PET-OMat-S (machine-learned potential) run on Sc2MgGeO6 (space group R-3) (remark: without LO-TO splitting) finished: ω_max(Γ) = 659 1/cm
MACE-MPA-0 (machine-learned potential) run on chalcopyrite GaAgTe2, -2.25% uniaxial strain along [110], other dimensions held (remark: without LO-TO splitting) finished: ω_max(Γ) = 189 1/cm
PET-OMat-S (machine-learned potential) run on PbPdPt (space group C2/m) (remark: without LO-TO splitting) finished: ω_max(Γ) = 137 1/cm
MACE-MPA-0 (machine-learned potential) run on Ca2O2Cl3 (space group C2/m), -3% uniaxial strain along [100], other dimensions held (remark: doubtful: it relaxed to a cell whose proportions differ from the given one's by over 8%; without LO-TO splitting) finished: ω_max(Γ) = 1079 1/cm
DFT (PBEsol) run on Cr2MoVN4 (space group P3m1) (remark: without LO-TO splitting) finished: ω_max(Γ) = 639 1/cm
DFT (PBEsol) run on Ti4PAsBiSb (space group P2/m), +3% biaxial strain in the (001) plane, other dimensions held (remark: without LO-TO splitting) finished: ω_max(Γ) = 423 1/cm
PET-OMAD-S+D3(BJ) (machine-learned potential) run on Sn2SiS2Se4 (space group P3m1) (remark: without LO-TO splitting) finished: ω_max(Γ) = 448 1/cm
PET-OMat-S (machine-learned potential) run on GaInAsBi (space group P3m1), on the lattice of GaInAsSb (remark: without LO-TO splitting) finished: ω_max(Γ) = 247 1/cm
PET-OMAD-S (machine-learned potential) run on LiHS (space group Ama2), on the lattice of LiHSe (remark: doubtful: it relaxed to a cell whose proportions differ from the given one's by over 8%; without LO-TO splitting) finished: ω_max(Γ) = 2528 1/cm
PET-MAD-S 1.6 (machine-learned potential) run on Ni2LaCaSi4 (space group Amm2), at 4 GPa (remark: without LO-TO splitting) finished: ω_max(Γ) = 398 1/cm
PET-MAD-S 1.6 (machine-learned potential) run on TaZr3CN3 (space group Amm2) (remark: without LO-TO splitting) finished: ω_max(Γ) = 610 1/cm
DFT (PBEsol) run on CsI2 (space group C2/m), +2.25% shear strain between [010] and [100] (remark: without LO-TO splitting) finished: ω_max(Γ) = 159 1/cm
PET-MAD-S 1.6 (machine-learned potential) run on SnPbSSe (space group R-3m), -3% biaxial strain in the (0001) plane, other dimensions held (remark: without LO-TO splitting) finished: ω_max(Γ) = 240 1/cm
r2SCAN+D3(BJ) run on Lu2N (space group R-3m), on the lattice of Y2N (remark: without LO-TO splitting) finished: ω_max(Γ) = 348 1/cm
r2SCAN meta-GGA run on In2AgNaS4 (space group I-4), on the lattice of NaAgGa2S4 (remark: without LO-TO splitting) finished: ω_max(Γ) = 383 1/cm
r2SCAN meta-GGA run on tetragonal PbTiO3 (space group P4mm), -1% biaxial strain in the (110) plane (remark: without LO-TO splitting) finished: ω_max(Γ) = 732 1/cm; vs experimental value: unstrained PbTiO3 (tetragonal, P4mm): highest zone-centre phonon = 794 cm⁻¹ (single crystal, A1(LO3) mode, Raman)
DFT (PBEsol) run on FeCo2Rh (space group I-4m2), at 4 GPa (remark: without LO-TO splitting) finished: ω_max(Γ) = 272 1/cm
SevenNet-l3i5 (machine-learned potential) run on InAu6 (space group P4/mmm) (remark: without LO-TO splitting) finished: ω_max(Γ) = 135 1/cm
PET-OMat-S (machine-learned potential) run on AlIn5P4As2 (space group P3m1) (remark: without LO-TO splitting) finished: ω_max(Γ) = 416 1/cm
SevenNet-l3i5 (machine-learned potential) run on Pd3Au4 (space group I4/mmm), on the lattice of Au4Cu3 (remark: without LO-TO splitting) finished: ω_max(Γ) = 210 1/cm
DFT (PBEsol) run on MgNb2B6 (space group P6/mmm) (remark: without LO-TO splitting) finished: ω_max(Γ) = 872 1/cm
HSE06 hybrid DFT run on Ni3Si (space group Pm-3m), +2% uniaxial strain along [110] (remark: without LO-TO splitting) finished: ω_max(Γ) = 331 1/cm
r2SCAN meta-GGA run on Zn3BeTe4 (space group R3m), +6.75% shear strain between [1-100] and [0001] (remark: without LO-TO splitting) finished: ω_max(Γ) = 462 1/cm
r2SCAN meta-GGA run on ordered Mg0.2Cd0.8S0.2Se0.8 (space group R3m) (remark: without LO-TO splitting) finished: ω_max(Γ) = 308 1/cm
HSE06 hybrid DFT run on Pt4Mo (space group I4/m), +0.5% biaxial strain in the (001) plane (remark: without LO-TO splitting) finished: ω_max(Γ) = 175 1/cm
r2SCAN meta-GGA run on Zr3Si3N8 (space group R-3m) (remark: without LO-TO splitting) finished: ω_max(Γ) = 896 1/cm
PET-OMAD-S (machine-learned potential) run on Al3Ru (space group Pm-3n) (remark: without LO-TO splitting) finished: ω_max(Γ) = 581 1/cm
DFT (PBEsol) run on AlCu3S4 (space group I-42m), +2.25% uniaxial strain along [001], other dimensions held (remark: without LO-TO splitting) finished: ω_max(Γ) = 412 1/cm
PET-MAD-S 1.6 (machine-learned potential) run on NaAuH2 (space group R-3m) (remark: without LO-TO splitting) finished: ω_max(Γ) = 2118 1/cm
r2SCAN meta-GGA run on SnGaAlMgAs4 (space group I-4), at 4 GPa (remark: without LO-TO splitting) finished: ω_max(Γ) = 359 1/cm
SevenNet-0 (machine-learned potential) run on Ge3Si2C (space group P3m1), +1% biaxial strain in the (10-10) plane, other dimensions held (remark: without LO-TO splitting) finished: ω_max(Γ) = 665 1/cm
SOGGA run on Cd2Sn2BiAs3 (space group C2) (remark: without LO-TO splitting) finished: ω_max(Γ) = 218 1/cm